Simulation summary

Compound; Case; Method; Remark; 200 °C forward rate constant, log10(k/s⁻¹); 300 °C forward rate constant, log10(k/s⁻¹); 400 °C forward rate constant, log10(k/s⁻¹); Base-10 logarithm of the per-site reverse rate constant in s⁻¹ at 300 °C and unit coverages
HCOOH* → COOH* + H* on Ru(0001) precovered with 4.9 C2H5/nm²; surface cell area 1.02 nm²; harmonic transition-state theory on rev-vdW-DF2; "this method missed its lab check on clean surfaces' barriers; the layer has a lower arrangement that the search missed; the search may have missed a lower arrangement of the layer; the barrier may be far too high, as the top wasn't joined to the reactant; no saddle, as the path falls straight to the products"; 10.4; 10.8; 11.1; 4.3